PBE0-D3(BJ)//ωB97X-D3(BJ) run on gas-phase dissociative electron attachment e⁻ + SiH2(OiPr) → SiH(OiPr) + H⁻ (remark: not checked against measurements) finished: thermodynamic threshold energy at 0 K = 1.79 eV
ωB97M-V//ωB97X-D3(BJ) run on gas-phase ion-pair formation e⁻ + SiCl3(OPh) → SiCl3⁻ + OPh⁺ + e⁻ (remark: not checked against measurements) finished: thermodynamic threshold energy at 0 K = 9.78 eV
r²SCAN-D4//ωB97X-D3(BJ) run on gas-phase dissociative electron attachment e⁻ + CH2=C=O → CH2C + O⁻, parent molecule: ketene (remark: not checked against measurements) finished: thermodynamic threshold energy at 0 K = 6.12 eV
ωB97M-V//ωB97X-D3(BJ) run on the gas-phase dissociative electron attachment e⁻ + CoOBr2 → CoBr2⁻ + O (remark: not checked against measurements; unsure, as CCSD(T) disagrees) finished: thermodynamic threshold energy at 0 K = -1.30 eV
ωB97M-V//ωB97X-D3(BJ) run on gas-phase dissociative ionization e⁻ + WO2H(OiPr) → WO2(OiPr) + H⁺ + 2 e⁻ (remark: not checked against measurements) finished: thermodynamic threshold energy at 0 K = 16.90 eV
CCSD(T)//ωB97X-D3(BJ) run on ionizing collision of an electron with a free TiF(NH3) molecule producing Ti(NH3) + F⁺ + 2e (remark: not checked against measurements; a ground state's spin is unsure) finished: thermodynamic threshold energy at 0 K = 23.34 eV
r²SCAN-D4//ωB97X-D3(BJ) run on gas-phase dissociative electron attachment e⁻ + SiCl3(OiPr) → SiCl2(OiPr) + Cl⁻ (remark: not checked against measurements) finished: thermodynamic threshold energy at 0 K = 1.12 eV
r²SCAN-D4//ωB97X-D3(BJ) run on electron-induced dipolar dissociation (DD) of an isolated LiCl molecule into Li⁺ and Cl⁻ (remark: not checked against measurements) finished: thermodynamic threshold energy at 0 K = 6.54 eV
r²SCAN-D4//ωB97X-D3(BJ) run on gas-phase ion-pair formation e⁻ + TiCp2Me2 → TiCp2Me⁺ + CH3⁻ + e⁻ (remark: not checked against measurements) finished: thermodynamic threshold energy at 0 K = 7.98 eV
PBE0-D3(BJ)//ωB97X-D3(BJ) run on the gas-phase dissociative ionization e⁻ + SnMe3(NHtBu) → SnMe3⁺ + NHtBu + 2 e⁻ (remark: not checked against measurements) finished: thermodynamic threshold energy at 0 K = 9.21 eV
B2GP-PLYP-D3(BJ)//ωB97X-D3(BJ) run on dissociative electron attachment to gas-phase FeBr(CO)4 producing FeBr(CO)3⁻ and CO (remark: not checked against measurements; the double hybrid and the other functionals disagree; spin-contaminated) finished: thermodynamic threshold energy at 0 K = -0.73 eV
PBE0-D3(BJ)//ωB97X-D3(BJ) run on gas-phase dissociative ionization e⁻ + TaMeCl → TaCl⁺ + CH3 + 2 e⁻ (remark: not checked against measurements; a ground state's spin is unsure) finished: thermodynamic threshold energy at 0 K = 10.47 eV